Simulation summary

DFT-r2SCAN gives monoclinic C₂LaLiN₄ (space group P2₁/m, No. 11) a ratio of bulk to shear moduli (K/G) of 2.94, a speed of sound (longitudinal) of 5.70 km/s, a transverse sound velocity of 2.76 km/s, a mean sound speed of 3.10 km/s, a Debye temperature TD of 395 K and a minimum lattice thermal conductivity κ_min of 1.1 W m⁻¹ K⁻¹.
DFT-r2SCAN predicts that monoclinic InN₈Na₄Np₃ (space group C2/m, No. 12) has a magnetic moment of 0.12 μB per atom.